First-principles data

IrTe<sub>3</sub> (P2<sub>1</sub>/c), gap: HSE06, wavelength: 365, period: 100, width: 30, height: 150 by r²SCAN+rVV10, with independent particles → film's refractive index n at 365 nm 3.51, film's extinction coefficient k at 365 nm 2.80
ordered AgRh<sub>2</sub>Ir<sub>3</sub>Sb<sub>4</sub>Te<sub>3.5</sub>Se<sub>4.5</sub> (P3), gap: HSE06, wavelength: 365, period: 100, width: 30, height: 150 by r²SCAN+rVV10, with independent particles → film's refractive index n at 365 nm 3.53, film's extinction coefficient k at 365 nm 2.42
Bi<sub>2</sub>SeS<sub>2</sub> (Pnma), gap: own, wavelength: 365, period: 100, width: 30, height: 150 by r²SCAN, with independent particles → film's refractive index n at 365 nm 3.82, film's extinction coefficient k at 365 nm 3.02
ScRh<sub>3</sub>C (Pm-3m), gap: HSE06, wavelength: 365, period: 100, width: 30, height: 150 by r²SCAN, with independent particles → film's refractive index n at 365 nm 3.35, film's extinction coefficient k at 365 nm 2.98